## wurtzite AlN in P63mc, Ti on Al's site next to Zr on Al's site, charge 0, spin 1, about Cs symmetry, nucleus: N with 2 Al at 1.83 Å, 1 Zr at 2.03 Å and 1 Ti at 2.10 Å, 2.1 Å from the atom with the most spin
HSE06 results
remark: the ground state is unsure
smallest-magnitude principal value of the ¹⁴N hyperfine tensor: -1.85 MHz
¹⁴N HFC principal value Aii (second largest in magnitude): -2.21 MHz
¹⁴N hyperfine A-tensor eigenvalue with the largest absolute value: -5.83 MHz
core spin-polarisation contribution to the ¹⁴N Fermi contact term: -0.24 MHz